r2SCAN+rVV10 gives a film of tetragonal BaTiO₃ (110) on AlGaAs₂ (100) [zincblende (110)] a work of separation per unit area of 1.68 J m⁻², a minimum distance across the interface d_min of 1.80 Å and an interfacial dipole energy of -1.74 eV.
r2SCAN gives crystalline TaZrN2 on amorphous HfO2 with 4.5 O/nm² between them (remark: a learned potential made the glass) a Φm of the separated electrode of 5.623 eV.
r2SCAN+rVV10 with HSE06 band edges predicts that the Ho₂O₃ (110)/InSe (0001) [P6₃/mmc] interface (remark: 4f levels left out) has a valence band lineup (Ho₂O₃ measured from InSe) of -0.41 eV and a conduction band lineup (Ho₂O₃ measured from InSe) of 4.00 eV.
r2SCAN predicts that a Zr₆FeAl₂/4H-SiC (0001̄) stack has an interfacial energy σ of 1.40 J m⁻².
r2SCAN predicts that Ni3B on Cd2SeTe(001) has an interfacial energy σ of 1.64 J m⁻².
r2SCAN predicts that a ZrZn/CdS (0001) stack has an interfacial energy σ of -0.84 J m⁻².
a dielectric-dependent hybrid + SOC predicts that Sr₀.₅Pb₀.₅Hf₀.₅Ti₀.₅O₃/Bi₀.₅Y₀.₅ScO₃, pseudomorphic on KTaO₃(001) (remark: this method failed a lab check: barrier for electrons) has a conduction band lineup (Bi0.5Y0.5ScO3 measured from Sr0.5Pb0.5Hf0.5Ti0.5O3) of 0.965 eV.
r2SCAN with HSE06 band edges gives a BaSi/Si (110) stack, with Al segregation (remark: this method failed its lab check) a φBn of 0.55 eV and a φBp of 0.57 eV.